Compound	Symmetry	System	Theory	Remark	Result
orthorhombic Al6As5Sb	Pmm2, #25	-	GFN1-xTB (tight binding)	-	volume 22.2 Å³/atom
tetragonal AuNi2Pt3	P4/mmm, #123	at 7.5 GPa	PBEsol	without LO-TO splitting	top optical phonon 265 cm-1
tetragonal Ga2MgGeN4	I-42m, #121	-	HSE06	-	theoretical smallest direct gap 3.429 eV
tetragonal MgCd4Se5	I-4m2, #119	-	r2SCAN	-	energy of formation -0.90 eV/atom